crystal & symmetry & theory & formation enthalpy [eV/atom] & lab value \\
\hline
Mg$_5$N$_3$ & Cmcm & r2SCAN+rVV10 & -0.78 & - \\
purple plague (AuAl2) & Fm-3m & DFT (r2SCAN) & -0.48 & formation enthalpy -30.2 kcal/mol, or -0.437 eV/atom (298 K) \\
Hf$_3$Ge$_2$Nb$_2$N$_4$ & P-6m2 & DFT (r2SCAN) & -1.27 & - \\
La$_8$LuSc$_7$SbAsSe$_{12}$S$_8$Br$_2$ & P1 & DFT (r2SCAN) & -2.16 & - \\
AlSi6C6NH & P-3m1 & r2SCAN+rVV10 & -0.45 & - \\
CsNa$_2$Li$_9$Si$_{12}$O$_{30}$ & P-1 & r2SCAN+rVV10 & -2.80 & - \\
TlDy15O23(O2) & P1 & HSEsol & -3.51 & - \\
BaPbAl$_4$O$_2$(BO$_3$)$_4$ & R-3 & DFT (r2SCAN) & -2.86 & - \\